| crystal | space group | functional | ΔEf [eV per atom] |
|---|---|---|---|
| Sc4RuPd2Zn | R-3m | HSE06 | -0.8 |